{"compound": "fluorite-type cobalt disilicide", "space_group": "#225", "method": "r²SCAN", "phonon-limited resistivity at 300 K along the best direction in r2SCAN [μΩ cm]": 9.02, "ratio of the highest to the lowest resistivity by direction in r2SCAN": 1.00, "phonon-limited resistivity at 77 K by Ziman's formula in r2SCAN [μΩ cm]": 0.74, "rise of the phonon-limited resistivity with temperature at 300 K in r2SCAN [% per K]": 0.419, "Drude lifetime of the electrons at 300 K in r2SCAN [fs]": 12.6, "plasma energy in r2SCAN [eV]": 6.55, "experiment": "plasma energy = 5.8 eV (optical)"}